Simulation summary

When spinel magnesium gallate is calculated with PBEsol, the softest optical mode frequency at q = 0 (negative if unstable) is 132.6 cm^-1, the mean κ_lat (T = 300 K) is 21.23 W/m-K and the directionally averaged lattice thermal conductivity at 300 K without isotope scattering is 21.45 W/m-K. As measured, it has a thermal conductivity of 16.26 W/(m K) (spinel, single crystal, 298 K).
When β-brass (CuZn) in Pm-3m (+2% biaxial strain in the (111) plane) is calculated with PBEsol, the cell parameter a is 2.938 Å, the crystallographic density Dx is 8.446 g/cm3, the mean nearest-neighbour distance is 2.493 Å, the shortest Zn nearest-neighbour distance is 2.493 Å, the largest Zn–ligand distance in the first coordination shell is 2.562 Å and the out-of-plane strain normal to (111) is -1.075 %. In experiments on unstrained CuZn (zhanghengite, Pm-3m), the density is 8.32 g/cm³ (calculated from X-ray cell). In experiments on unstrained CuZn (β', B2, Pm-3m), a = 2.94 Å (phase below 450 °C).
When half-Heusler titanium nickel tin (pressure: 2.5 GPa) is calculated with GW (G0W0 from PBE), the calculated energy band gap is 0.72 eV.
We ran PBEsol on TiHf2C2N in P3m1 and found that its bulk resistivity at room temperature is 14.5 μΩ·cm.
We ran PBEsol on delafossite ScCuO2 in R-3m and found that its softest optical mode frequency at q = 0 (negative if unstable) is 134.7 cm^-1 and its lattice thermal conductivity perpendicular to the c axis at 300 K is 15.38 W/m-K.
We ran r²SCAN on Sn3Cu in P4/mmm and found that its formation energy from the elements is 0.25 eV atom⁻¹.
We ran PBE on Al2AuCo in Fm-3m (in the unit cell of CoCuAl2) and found that its calculated energy band gap is 0.00 eV.
We ran PET-OMat-S (machine-learned potential) on ZnMgSSe in P3m1 and found that its atomic volume is 23.4 Å³ per atom.
We ran r²SCAN on Al2Nb4CN in P-3m1 and found that its compression modulus is 197 GPa.
When Al2InP2N in P3m1 is calculated with LDA, the atomic volume is 18.1 Å³ per atom.
We ran PET-OMat-S (machine-learned potential) on TiTaN in P3m1 and found that its formation energy from the elements is -1.16 eV atom⁻¹.
We ran GLLB-SC on Al2InBN4 in P-42m (under uniaxial strain of +2% in the [001] direction) and found that its reciprocal of the direction-averaged inverse hole effective mass is 0.617 mₑ.